Crystal, Symmetry, Functional, Density [g/cc], Formation energy ΔE_cp relative to the most competing phases [meV/atom], Crystal binding energy relative to isolated atoms [eV/atom], Total density of states (TDOS) at E_F [per eV per atom]
MnCo2Ir, P4mm, DFT (r2SCAN), 12.20, 81, 5.11, 0.68
Mg3WP4, C2/c, r²SCAN+rVV10, 4.52, 298, 3.87, 0.11